At the r2SCAN meta-GGA level, TaRh5Zn4 [P4/mmm] shows an elastic constant C11 of 244 GPa, an elastic constant C12 of 166 GPa, an elastic constant C13 of 162 GPa, an elastic constant C33 of 284 GPa, an elastic constant C44 of 91.9 GPa and an elastic constant C66 of 116 GPa.